Q: What does r2SCAN molecular dynamics give for the recoil ejection of SiCl from the surface of H/Si(100)-(2×1) (1 H per dimer atom, then H → Cl at 6.8 nm⁻²) (T = 0 K, supercell area 1.18 nm², one trajectory following a 9.526 eV outward normal recoil of the whole SiCl species, with its Si atom 1.94 Å deeper than the topmost atom and 3 Si–Si bonds to the surface)?
A: The PE gain (t = 120.21 fs) is 7.16 eV and the PE gain (t = 153.44 fs) is 7.28 eV.